We ran r2SCAN+rVV10 on R-3m Bi2Te3(0001) on I4/mcm TlInTe2(100) and found that its work of separation is 0.223 J/m², its shortest distance across is 3.73 Å and its interface dipole is 0.0176 eV.

We ran r2SCAN+rVV10 with HSE06 band edges on P63/m PrBr3(10-11) on P4/nmm BiOBr(001) (remark: 4f levels left out) and found that its valence offset (film less substrate) is 0.275 eV and its conduction offset (film less substrate) is 1.79 eV.

We ran r2SCAN+rVV10 on monolayer Bi<sub>2</sub>Te<sub>2</sub>Se stacked on monolayer Bi<sub>2</sub>Te<sub>3</sub> and found that its binding energy is 14.0 meV/Å² and its spacing is 3.58 Å.

We ran r2SCAN+rVV10 on cubic LaSn<sub>3</sub>(100)/cubic TaN(100) and found that its work of separation is 1.50 J/m², its shortest distance across is 2.57 Å and its contact potential is 0.100 eV.

We ran HSE06 with r2SCAN's spin-orbit shift on monolayer GeI<sub>2</sub> stacked on monolayer PbFI and found that its theoretical lower sheet's gap is 2.77 eV and its theoretical upper sheet's gap is 2.66 eV.

We ran r2SCAN+rVV10 on cubic HfIr<sub>3</sub>(111)/hexagonal Ru(0001) and found that its work of separation is 6.04 J/m², its shortest distance across is 2.63 Å and its contact potential is -0.141 eV.

When trigonal Ge<sub>2</sub>Sb<sub>2</sub>Te<sub>5</sub>(0001) on tetragonal BaTiO<sub>3</sub>(110) is calculated with r2SCAN+rVV10 with HSE06 band edges, the valence offset (film less substrate) is 2.38 eV and the conduction offset (film less substrate) is -0.567 eV.

We ran r2SCAN+rVV10 on cubic Al(110)/orthorhombic LaYO<sub>3</sub>(100), fit 2 and found that its shortest distance across is 1.79 Å and its interface dipole is 2.01 eV.

We ran r2SCAN with HSE06 band edges on Si(111) with a Ni overlayer and found that its electron barrier is 0.591 eV and its hole barrier is 0.528 eV. Measurements on Ni on Si find a Schottky barrier for electrons of 0.61 eV (n-type) and a Schottky barrier for holes of 0.51 eV (p-type).

When Fd-3m ZnCr2O4(100) on Fd-3m Ge(100) is calculated with r2SCAN+rVV10 with HSE06 band edges, the valence offset (film less substrate) is -2.51 eV and the conduction offset (film less substrate) is 1.07 eV.

We ran DFT (PBEsol) on Sc<sub>5</sub>O<sub>2</sub> in No. 12 and found that its shear modulus is 42 GPa and its Young's modulus is 111 GPa.

When GaAs/Al0.9375Ga0.0625As0.25P0.75 on GaAs(001) is calculated with HSE06 + spin-orbit coupling, the electron barrier from the first layer into the second is -0.212 eV, the hole barrier from the first layer into the second is 0.771 eV, the theoretical first layer's gap is 1.30 eV and the theoretical second layer's gap is 1.86 eV.